Simulation summary

With HSE06 on r²SCAN geometries, we obtain for an O atom (bonded to 4 In; 3.49 Å from the defect) at interstitial H (charge -1; as a hydroxyl; nearest metals Zn at 2.3 Å, Zn at 2.6 Å, Zn at 2.6 Å, In at 2.7 Å and Zn at 2.9 Å) in amorphous InGaZnO4 (cooled at 3 K/ps) (remark: such values missed their lab check; a learned potential made the glass; metals trap two of the electrons, and in HSE06 such forms are almost never as stable as charge +1; includes a lasting rearrangement of the glass) an electric quadrupole coupling constant C_Q of the O-17 nucleus of 2.93 MHz.